Simulation summary

## 3C-SiC (space group F-43m), Ga on Si's site, 3C polytype, charge 0, spin 1/2, about C3v symmetry, nucleus: C with 3 Si at 1.86 Å and 1 Ga at 2.11 Å, with the most spin
hybrid DFT (HSE06) results
¹³C Fermi contact term a: 26.4 MHz
¹³C anisotropic hyperfine parameter b (A∥ = a + 2b): 31.5 MHz
atomic spin population (Voronoi partitioning): 0.324 electrons
s-projected spin magnetization within the atom's PAW sphere: 0.010 electrons
net p-electron spin within the atom's projector augmented-wave sphere: 0.178 electrons

## diamond (C), substitutional Nb impurity (Nb_C), charge -1, spin 1, about Td symmetry, nucleus: C with 3 C at 1.49 Å and 1 Nb at 1.90 Å, 1.9 Å from the atom with the most spin, mean of 4 alike
r²SCAN on HSE06 geometries results
remark: in a test radical the isotropic part was over 25% off the all-electron value
¹³C Fermi contact term a: -9.89 MHz
¹³C anisotropic hyperfine parameter b (A∥ = a + 2b): 0.54 MHz